First-principles data

surface reaction CCHCCHCO_ads → CHCCHC_ads + CO_ads over Co(0001) by harmonic transition-state theory on optB88-vdW//rev-vdW-DF2 (remark: the same calculation in rev-vdW-DF2 missed its lab check on barriers) -> log10(k1/s⁻¹), forward step, T = 200 °C 7.6, log10(k1/s⁻¹), forward step, T = 300 °C 8.7, log10(k1/s⁻¹), forward step, T = 400 °C 9.4, log10 of the reverse rate coefficient in s⁻¹ per surface site at 300 °C, for unit coverages of the reacting species 1.8
the reaction Al(C2H5)2(Cp)* → Al(C2H5)2* + (Cp)* on Al/Sc-terminated Al3Sc(111) by optB88-vdW//rev-vdW-DF2 (remark: this method puts whole depositions too far uphill) -> reaction energy at infinite separation of the adsorbed species -1.04 eV
rutile GeO₂ (P4₂/mnm, no. 136), F_O defect, 1×10²⁰ cm⁻³ of defects in the +1 charge state, neglecting phonon-carrier scattering by HSE06 (partly with r2SCAN force constants) + T-matrix and Boltzmann transport (remark: the same calculation in r2SCAN missed its lab check on dopants that give free carriers; the defect's scattering is probably a little low) -> κL (⊥ c, 300 K) 39.9 W m-1 K-1, κph(300 K) along c 64.2 W m-1 K-1
Al3Nb (I4/mmm), Cl substitutional on Al, D0_22-ordered, aluminum site at Wyckoff 2b by RPBE + defect scattering theory (remark: not checked against measurements; only the initial slope, as a whole at.% may add far less; may not be converged with the cell's size) -> direction-averaged residual resistivity per atomic percent in the dilute limit 109 μΩ cm per at.%